Computed values

Cs2ZnBe2Te4 [Ibam] was studied in r2SCAN+rVV10, where its weighted surface energy γ̄ (Wulff shape) equals 0.31 J/m2, its largest {hkl} Wulff area fraction equals 50 %, its equilibrium morphology flatness equals 1.03, its elongation of the Wulff shape equals 1.09, its sphericity of the Wulff shape equals 0.93 and its formation energy ΔEf for a 5 nm crystallite equals -0.716 eV/atom.